Nb7S12F (space group #8) by r2SCAN+rVV10 => net magnetic moment 0.0 μB/atom
RbNb3Mo2O14 (space group #164) by HSE06 => net magnetic moment 0.0 μB/atom